Calculated properties

| compound | space group | case | theory | remark | result |
|---|---|---|---|---|---|
| one rhenium atom on an unsupported 1H-WSe2 monolayer with two neighbouring columns of selenium removed | - | - | RPBE on r2SCAN+rVV10 geometries | not checked against measurements; leaving the opening costs more; at its deepest site the atom has taken the place of one W, which it pushed off | trans-sheet penetration energy barrier measured from the deepest adsorption or binding site 0.91 eV |
| C-type yttria | - | Mn at the Y position, on the Y site with 6 O neighbours at a mean 2.28 Å, net spin 4 μB at charge 0 and 5 μB at charge -1 | r²SCAN | the carrier changes its orbital on the way; the host also self-traps holes; such barriers missed their lab check, and real ones can be far lower | non-radiative hole-capture barrier by Marcus theory, starting from charge state -1 0.12 eV |
| beta-Ga2O3 | C2/m | vacancy of Ga next to interstitial H, on the Ga site with 4 O neighbours at a mean 1.84 Å, net spin 2 μB at charge 0 and 1 μB at charge -1, in a metastable form at charge 0 | r²SCAN | one charge is never the lowest (negative U); the spin is unsure; from an extrapolated curve; such barriers missed their lab check, and real ones can be far lower | classical electron capture barrier at charge 0 from the configuration coordinate diagram 0.65 eV; nonradiative electron capture barrier in the Marcus approximation, charge state 0 before capture 0.94 eV |
| isolated Au adatom on Ti(0001) under 3% biaxial tensile strain | - | - | r2SCAN+rVV10 | this method missed its lab check on metal adatoms | energy of adsorption from the free atom (negative for stable adsorption) -4.445 eV |
| cubic diamond (carbon) | - | Pd at a substitutional site, net spin 3 μB at charge -1 and 2 μB at charge -2 | HISS | such values missed their lab check | vertical luminescence energy for conduction-band electron capture, initial defect charge -1 0.22 eV; vertical photoionisation energy for electron release from charge state -2 0.60 eV; vertical emission energy for recombination of a valence band hole with the defect in charge state -2 5.42 eV; vertical valence-band-to-defect transition energy, initial charge -1 5.80 eV |
| Sr-doped antipolar orthorhombic Pbca Hf0.25Zr0.75O2 with 3.12% Sr on the cation sites and 1.56% charge-compensating O vacancies on the O sites | - | stress-free, one quasi-random Zr24Hf7SrO63 cell | r2SCAN+rVV10 | - | Sr effective coordination number 6.3; average bond length lav of Sr 2.452 Å; Zr effective coordination number 6.7; average bond length lav of Zr 2.144 Å; Hf effective coordination number 6.9; average bond length lav of Hf 2.136 Å |
| F_O in amorphous Ga-Zn oxide (Ga:Zn = 1:2) | - | at an O site originally bonded to Ga at 1.89 Å, Ga at 1.95 Å, Zn at 2.09 Å, Zn at 2.15 Å | HSE06 (relaxed in HSE06) | a learned potential made the glass; not checked against measurements; one site in one model; may include the glass's own relaxation | E_CBM - E(1−/1+) -0.13 eV |
| N on O's site near the interface of amorphous HfO2 on amorphous InGaZn4O7 | - | 0.7 Å into the amorphous HfO2 from interface 2, at a site bonded to 3 Hf | HISS | one site in one model; the defect moves or rebonds away from this site; includes a wider rearrangement of the stack; not converged with the cell's size; its depth differs with its charge; the same calculation in HSE06 missed its lab check | ε(+5/+4) − E_VBM, a-InGaZn4O7 2.20 eV |
| o-hafnia | #29 | pair made of Y at the Hf position and an O vacancy defect, charge +2, spin 1/2, on the O site with 3 Hf at a mean 2.10 Å, about C1 symmetry, nucleus: O with 3 Hf at 2.11 to 2.17 Å and 1 Y at 2.82 Å, 2.63 Å from the atom with the most spin | DD-PBE0 on HSE06 geometries | the electron may be partly the host's own | ¹⁷O isotropic hyperfine coupling constant -7.73 MHz; ¹⁷O dipolar hyperfine coupling T (A∥ = a_iso + 2T) -5.75 MHz; quadrupolar coupling constant χ of oxygen-17 -1.60 MHz; Voronoi spin population of the atom 0.032 electrons |
| Si(111), with one H on each top Si atom, after adsorbing 1.7 HCl per nm² | - | removal of one surface atom as SiHCl2(g), 1.15 nm² cell | HSE06//r2SCAN+rVV10 | not checked against measurements; a rebuilt layer, which a real surface needn't reach; an upper bound | E_removal (easiest site found, any ligands from the surface) 2.75 eV |
| amorphous indium-gallium oxide (2:1 In:Ga) | - | O atom (bonded to 2 In and 2 Ga; 3.94 Å from the defect) at interstitial H (charge +1; as a hydroxyl; nearest metals In at 2.3 Å, Ga at 2.4 Å, Ga at 2.7 Å, In at 3.0 Å and In at 3.2 Å) | LAK on r2SCAN geometries | such values missed their lab check; a learned potential made the glass | ¹⁷O NMR quadrupolar coupling parameter C_Q 4.38 MHz |
| amorphous indium-gallium oxide (1:5 In:Ga) | - | O atom (bonded to 3 Ga; 3.79 Å from the defect) at interstitial H (charge -1; as H on metal; nearest metals Ga at 1.5 Å, Ga at 2.7 Å, Ga at 2.9 Å, In at 3.2 Å and Ga at 3.3 Å) | HSE06 on r2SCAN geometries | such values missed their lab check; a learned potential made the glass; usually not the lowest form at this charge; includes a lasting rearrangement of the glass | ¹⁷O NMR quadrupolar coupling parameter C_Q 7.29 MHz |
| 4H-SiC | P63mc | F on C's site next to Ti on Si's site, 4H polytype, charge 0, spin 1/2, on the hexagonal site of Si and the quasi-cubic site of C, about Cs symmetry | DD-PBE0 on HSE06 geometries | - | summed spin population Σρ(C) 0.15 electrons; summed spin population Σρ(F) 0.06 electrons; summed spin population Σρ(Si) 0.28 electrons; summed spin population Σρ(Ti) 0.51 electrons |
| gallium(III) nitride | - | pair made of O at the N position and S at the N position, net spin 1 μB at charge +1 and 0 μB at charge 0 | HSE | one charge is never the lowest (negative U); the pair isn't bound at some charges; one vibration describes it poorly; from an extrapolated curve; such barriers missed their lab check, and real ones can be far lower | nonradiative electron capture barrier in the Marcus approximation, charge state +1 before capture 0.16 eV; non-radiative hole-capture barrier by Marcus theory, starting from charge state 0 0.72 eV |
| gas-phase ligand exchange Ni(acac)2 + SiH(CH3)3 → NiH(acac) + Si(CH3)3(OC(CH3)(CHC(CH3)(O))) | - | acac: acetylacetonate | PW6B95-D3(BJ)//ωB97X-D3(BJ) | not checked against measurements; the saddle lies below the separated products; a ground state's spin is unsure | enthalpic barrier at 298 K from infinitely separated reactants along the triplet reaction path 70.9 kJ mol⁻¹ |
| gaseous Si(CH2tBu)(OMe)3 | - | name: trimethoxy(neopentyl)silane | G0W0@ωB97X-D3(BJ)//ωB97X-D3(BJ) | - | EB of occupied level 13 (numbered from the HOMO, degenerate levels grouped) 15.8 eV; EB of occupied level 14 (numbered from the HOMO, degenerate levels grouped) 16.5 eV; EB of occupied level 15 (numbered from the HOMO, degenerate levels grouped) 17.5 eV; EB of occupied level 16 (numbered from the HOMO, degenerate levels grouped) 18.1 eV |
| YAl3N4 | Cm | Pd on Al's site, an ordered alloy, on the 2a site with 4 N neighbours at a mean 1.95 Å | r2SCAN with HSE06 band edges | less sure for a partly filled d or f shell; the host's gap may be too narrow | E(1−/0) - E_VBM 1.93 eV; E_CBM - E(1−/0) 1.78 eV; E(2−/1−) - E_VBM 2.55 eV; E_CBM - E(2−/1−) 1.16 eV; E(3−/2−) - E_VBM 3.28 eV; E_CBM - E(3−/2−) 0.43 eV |
| [Ge(H2PO4)2(OH)3]⁻(aq) | - | trigonal bipyramidal, singlet, ligand bound by 2 phosphoryl O, protonated at phosphoryl O ×4; ligand, in any protonation state: phosphate | B3LYP-D4/C-PCM with no outer waters | - | highest harmonic frequency 3784 cm-1 |
| a-In–Ga–Zn–O with cation ratio In:Ga:Zn = 10:1:1 | - | O vacancy holding one H (charge 0; as H on metal; the missing O was bonded to 2 In and 1 Ga; nearest metals In at 2.1 Å, Ga at 2.2 Å, In at 2.4 Å, Zn at 3.8 Å and In at 3.9 Å) | LAK on r2SCAN geometries | not checked against measurements; a learned potential made the glass; it may ionize in a larger cell; this form is never the stable one in HSE06 | rms EPR linewidth ΔB_rms (whole pattern, In, Ga and H hyperfine structure) 544.3 mT; standard deviation of the full EPR spectrum due to In, Ga and H hyperfine splittings excluding the largest-contributing nucleus 17.9 mT; participation ratio (PR) of the spin density as a fraction of a roughly 180-atom cell 0.033 |
| adsorbate-free Ru(0001) | - | one impact of a neutral 75 eV Ar atom, incident along the normal, aimed at a point 0.1 Å from the middle of the widest gap between the top atoms, on a line that passes 1.46 Å from Ru at the top and 1.58 Å from Ru at the top, slab at 0 K, at the moment of the greatest force on the projectile | r²SCAN | not checked against measurements; one trajectory, not a mean | potential energy relative to the slab at rest and the projectile at infinity 44.99 eV |
| freestanding (0001)-oriented α-Al2O3 (corundum structure, R-3c) film 7 cation layers thick | - | indexed on a 4.8 × 4.8 × 13.0 Å cell, 2×2 cell, bare, doped with 1 Ga for Al per 78 Å² cell, dopants in the second cation layer | one-shot HSE06 on r2SCAN+rVV10 orbitals and geometries | not checked against measurements; the k-mesh can miss a band edge | E_vac − E_VBM at the surface closest to the dopants 7.46 eV; VBM depth below the far-side vacuum level 7.48 eV; EEA at the dopant-side face 1.23 eV; electron affinity of the far surface 1.25 eV; computed bandgap energy (counting any surface states) 6.22 eV |
| orthorhombic platinum silicide | #62 | MnP-type structure, axes b < a < c, in tension along [010], other stresses relaxed | r²SCAN | not checked against measurements; in r2SCAN the structure is unstable, or nearly so, even before it's strained; earlier instabilities weren't tested | engineering tensile strain at peak stress 15 % |
| 2H-molybdenum diselenide | - | Pd interstitial defect, with the pure elements as reservoirs | rev-vdW-DF2 with HSE06 band edges | a lower state may be missing; not checked against measurements | formation energy (EF = Eg/2) 1.40 eV; stable charge state q at midgap EF 0.00 e |
| cubic Sc2O3 | Ia-3 | Fe migration by the vacancy mechanism, path: the lowest for long-range travel, on Sc's site, paired with a vacancy of Sc, charge -3 | HSE | a rival form or path lies close; not checked against measurements | activation volume for migration (positive when the barrier increases with pressure) -1.5 Å³ |
| a-In–Ga–Zn–O with cation ratio In:Ga:Zn = 5:1:6 | - | 16 non-hydroxyl O atoms (those within 4 Å of the defect) at an O vacancy holding two H (charge +2; as one H on metal and a hydroxyl; the missing O was bonded to 1 In and 2 Zn; nearest metals Zn at 1.9 Å, Zn at 2.0 Å, In at 2.2 Å, Zn at 2.7 Å and Zn at 3.1 Å) | r²SCAN | not checked against measurements; a learned potential made the glass; without the cell's charged background, about 0.2 eV higher per unit of positive charge | average initial-state O 1s BE shift vs. the same atoms in the defect-free cell -0.06 eV |
| gaseous SiMe(NC4H8) | - | name: methyl(pyrrolidino)silicon | G0W0@ωB97X-D3(BJ)//ωB97X-D3(BJ) | - | EB of occupied level 7 (numbered from the HOMO, degenerate levels grouped) 14.0 eV; EB of occupied level 8 (numbered from the HOMO, degenerate levels grouped) 14.4 eV; EB of occupied level 9 (numbered from the HOMO, degenerate levels grouped) 15.0 eV; EB of occupied level 10 (numbered from the HOMO, degenerate levels grouped) 16.7 eV; EB of occupied level 11 (numbered from the HOMO, degenerate levels grouped) 17.3 eV; EB of occupied level 12 (numbered from the HOMO, degenerate levels grouped) 19.5 eV |
| zinc-blende CdTe | F-43m | Ge on Cd's site, charge 0, atom: Te with 3 Cd at 2.84 Å and 1 Ge at 2.89 Å, 2.9 Å from the defect | PBEsol ΔSCF on r2SCAN geometries | such values missed their lab check, which had only other elements | ΔEB(Te 3d) relative to the perfect crystal -0.09 eV |
| otherwise bare InN(10-10) | - | reaction NH2* + H* → NH* + H2(g) (elimination from an adsorbed fragment; the group's H leaves with the other site's H, and its N atom bonds to that site) at two bonded surface atoms (In-NH2 and N-H), 1.61 nm² cell | transition-state theory on RPBE//r2SCAN+rVV10 | not checked against measurements; a higher saddle may lie on the way; the surface rearranged as it relaxed | log10(k/s⁻¹) at 400 °C -14.7; log10(k/s⁻¹) at 550 °C -9.6; log10(k/s⁻¹) at 700 °C -6.1 |
| α-cristobalite SiO2(101) surface with 4.9 single silanol groups per nm² | - | band of the Si-O stretch of O bonded to Ru and Si (mixed with the motion of the slab's own bonds; one mode per cell) at the reacting site after the step O-H* + Ru(EtCp)(dmpd) → O-Ru(dmpd)* + EtCpH (dmpd = 2,4-dimethylpentadienyl), 1.6 nm² cell | rev-vdW-DF2 | the product may have lower forms | mean length of the bonds involved in the stretch 1.594 Å |
| aqueous-phase scission of the Si-O linkage by H3PO4 in the Si(CH3)(OH)2-OSiH3 cluster representing a low-κ SiCOH dielectric | - | 6 further explicit waters, etchant at 1 mol/L, associative path | ωB97M-V/C-PCM//B3LYP-D4 | this method missed its lab check; the change with temperature is unreliable | log10 of the Eyring rate constant per bond (s⁻¹) at 80 °C and 1 M etchant -0.1; log10 of the Eyring rate constant per bond (s⁻¹) at 160 °C and 1 M etchant 0.4 |
| bare GaAs(110) following bromine adsorption, 5.9 × 10¹⁴ cm⁻² Br added | - | reaction 1/2 Br2(g) → Br(surface), 1.35 nm² cell | r2SCAN+rVV10 | this method missed its lab check on metals; a rebuilt layer, which a real surface needn't reach | mean reaction energy between zero coverage and this coverage -1.73 eV; mean ΔE_rxn from 4.4 nm⁻² up to this coverage -1.86 eV |
| θ-CuAl2 symmetric tilt grain boundary (112)[1-10] with substitutional Ag on Cu sites | - | 1.21 solute atoms per nm² | PBEsol + Landauer transport | the same calculation in r2SCAN missed its lab check on pure metals' clean boundaries; may include another fault beside the boundary; a lower structure may exist; may not be converged | ΔγGB (specific resistance change from the clean GB) 0.007 fΩ m²; ASR (area-specific resistance) 0.523 fΩ m²; mean reflection coefficient for electrons 35.0 %; Landauer conductance per unit area 0.6684 ×10¹⁵ S/m² |